DFT results

Q: What does DFT-r2SCAN give for α-quartz GeO2?
A: The calculated bandgap energy is 4.2 eV.
As measured, GeO2 (P3121) has a band gap of 6.6 eV (hexagonal, quartz type).